Computed values

At the RPBE level, hafnium nitride (Hf$_4$N$_5$) (space group I4/m) (remark: −0.24 eV on another face) shows a H adsorption energy (RPBE) of 0.11 eV.
According to DFT-r2SCAN, magnesium titanium oxide (MgTi$_3$O) (space group Cmcm) (remark: the magnetic order is undecided) has a largest local moment of 0.23 μ_B, a magnetic polarization J of 0.00 T, a modulus of the electron spin polarization P(E$_F$) of 0.00 % and a lowest energy among non-FM spin configurations, referenced to FM of -3 meV per magnetic atom.
According to DFT-HSE06, bismuth platinate pyrochlore has a calculated E$_g$ (direct) of 2.24 eV and a calculated band gap in the presence of spin-orbit coupling of 1.83 eV.
According to DFT-r2SCAN, zirconium nitride (Zr$_7$N$_8$) (space group Fm$\bar{3}$m) has a bulk elastic modulus of 235 GPa.
According to DFT-r2SCAN, Ta$_6$BaK$_4$Si$_4$O$_{26}$ (space group Amm2) has a formation energy per atom of -3.06 eV per atom.
At the DFT-r2SCAN level, BaHf7RuO16 (space group P1) (remark: the magnetic order is undecided) shows a largest local moment of 2.83 μ_B, a magnetic polarization J of 0.15 T and a lowest energy among non-FM spin configurations, referenced to FM of 0.0 meV per magnetic atom.
According to a search for surface states (r2SCAN), barium zirconium oxide (Ba$_3$Zr$_2$O$_7$) (space group I4/mmm) has a calculated extent of occupied surface states into the band gap of 0.00 eV.
At the r2SCAN+rVV10, averaged at 300 K level, 8H-zinc sulfide shows an average effective mass of holes of 1.10 m_0. Measurements on ZnS (phase not stated) find a hole mass of 0.57 m_e (average weighted mass).